DFT results

Compound; Space group; Method; Result
Er5Si4; P21/c; r2SCAN meta-GGA; "shortest Si–Si distance 2.44 angstrom; shortest Er–Si distance 2.81 angstrom"
ScRuH3; Cmc21; r2SCAN meta-GGA; "shortest Ru–H distance 1.67 angstrom; shortest Sc–H distance 2.11 angstrom"
SrCuZnGa; R3m; r2SCAN meta-GGA; "shortest Cu–Zn distance 2.47 angstrom; shortest Zn–Ga distance 2.58 angstrom; shortest Sr–Cu distance 3.13 angstrom"
MnSbS2; R-3m; r2SCAN meta-GGA; "shortest Mn–S distance 2.43 angstrom; shortest Sb–S distance 2.69 angstrom"
Cu3Ta8S24; Pm; r2SCAN meta-GGA; "shortest S–S distance 2.05 angstrom; shortest Ta–S distance 2.16 angstrom; shortest Cu–S distance 2.27 angstrom"
Ba3Si2As4; C2/c; r2SCAN+rVV10; "shortest Si–As distance 2.29 angstrom; shortest Ba–As distance 3.22 angstrom"
Pt5GeSi; P4/mmm; r2SCAN meta-GGA; "shortest Pt–Si distance 2.44 angstrom; shortest Pt–Ge distance 2.77 angstrom"
Ba6AgSi2; Immm; r2SCAN meta-GGA; "shortest Si–Si distance 2.44 angstrom; shortest Ba–Si distance 3.30 angstrom; shortest Ba–Ag distance 3.39 angstrom"